PbSnSSe (Cm), point defect Br_S (site 1 of 2), substitution level 1/9; PBEsol (remark: doubtful); substitution energy: 0.0 eV
TiZn₃ (P6₃/mmc), (0001) slab, 6.4 Å thick; HSE06; work function: 4.1 eV
Zr2TiSe3Te3 (P3m1), As substituting for Se (site 3 of 3), 1 in 12; LDA; density of states within about 0.4 eV of the Fermi level: 0.321 states/eV per atom
TaRhCu₂ (I4̄m2), point defect Rh_Cu⁰ (site 1 of 2), 36 atoms per supercell, pure elements as reference; SevenNet-0 (machine-learned potential) (remark: doubtful: it relaxed to a cell whose proportions differ from the given one's by over 8%); formation energy: -0.7 eV